1. a Si dangling bond (backed by three Si) near the interface of Si2N2O on Si(001), 1.0 Å into the Si from interface 2, total charge 0, reaction: Si• + H2 → Si-H + H: r2SCAN+rVV10 (remark: one path at one site in one model; the released atom ends up bonded, not free; an end point may not be fully relaxed; the same calculation in HSE06 missed its lab check) forward reaction barrier 0.79 eV